DFT results

[HSE12] C6H8I4Hg2N2 (P-1), at 2 GPa: calculated band gap = 3.10 eV
[r²SCAN] Ta3RhFe2Al3 (No. 189), on the lattice of Hf3RhFe2Al3: elastic constant C13 = 98.99 GPa, elastic constant C33 = 141.4 GPa, elastic constant C44 = 102.3 GPa, largest spin moment on one atom = 1.751 μB, Poisson's ratio (Hill average) = 0.272, longitudinal speed of sound in a polycrystal = 4.488 km/s